First-principles data

Ga7PAs6 [Cm] / DD-PBE0 / theoretical max. energy gap near EF: 1.214 eV / theoretical occupied-unoccupied gap: 1.214 eV
NaBaScSi2O7 [P21/m, monoclinic], H_O defect (site 1 of 5), 1/14 substitution / r2SCAN+D3(BJ)-ATM / theoretical max. energy gap near EF: 2.853 eV / theoretical occupied-unoccupied gap: 1.717 eV
InGa3Se4 [P63mc], Bi substituting for Se (site 4 of 4), 1 in 24 / N12 / theoretical max. energy gap near EF: 0.233 eV / theoretical occupied-unoccupied gap: 0.000 eV
double perovskite La2CoPtO6, neutral V_La defect, 40 atoms/cell / HSE06 / theoretical max. energy gap near EF: 1.028 eV / theoretical occupied-unoccupied gap: 1.028 eV / net μ_spin per cell: 15 Bohr magnetons / highest spin moment of any atom: 3.090 Bohr magnetons